DFT results

When the (Sb_{Si}–N_{i}) defect complex in Si (elemental silicon) (charge 0, Cs symmetry, local vibrational mode: the 2nd highest of 3) is calculated with PBEsol at r²SCAN's lattice, the harmonic wavenumber for a supercell of 64 lattice sites with single-k-point sampling is 666 cm⁻¹.

When the band of the C-H stretch of CH3 bonded to N (mixed with the symmetric C-H stretch of CH2 bonded to C and N; the 4th highest in wavenumber of 4 such; 2 modes per cell) at the reacting site after the step N-H* + Hf(NEtMe)4 → N-Hf(NEtMe)3* + HNEtMe on β-Si3N4(0001) covered with NH2 (6.0 nm⁻²) and NH (6.0 nm⁻²) (1.5 nm² cell) is calculated with rev-vdW-DF2 (remark: such values missed their lab check in r2SCAN+rVV10; the product may have lower forms), the ω_harm (intensity-weighted mean) is 2824 cm⁻¹.

We ran rev-vdW-DF2 on the band of the C-O stretch of CO bonded to Mo (the lower in wavenumber of 2 such; 4 modes per cell) at the reacting site after the step Mo(CO)6 → Mo(CO)5* + CO on α-cristobalite SiO2(101) surface with 4.9 single silanol groups per nm² (1.6 nm² cell) (remark: such values missed their lab check in r2SCAN+rVV10; the product may have lower forms) and found that its ω_harm (intensity-weighted mean) is 1940 cm⁻¹.

We ran PBEsol at r²SCAN's lattice on the (C_{O}–H_{i}) defect complex in o-hafnium dioxide (Pca21, no. 29) (charge -3, at a 4-fold site of O, C1 symmetry, local vibrational mode: the 3rd highest of 4) and found that its ω_harm is 1023 cm⁻¹.